Computed values

When a surface Al atom (bonded to 6 Ni and 3 Al, and to Cl of the adsorbate; 0.1 Å above the adsorbate-free surface's top heavy atom; one of 4 alike) beside intact adsorbed SnCl4 on bare (110) face of NiAl (1.08 nm⁻² coverage) is calculated with r2SCAN+rVV10 (remark: partly dissociated, with a bond stretched by over 18%; at best metastable, as a reacted form is lower), the shortest bond length Al-Ni is 2.49 Å, the longest bond length Al-Ni is 2.61 Å, the shortest bond length Al-Al is 2.88 Å, the longest bond length Al-Al is 3.00 Å and the bond length Al-Cl (to the adsorbate) is 2.26 Å.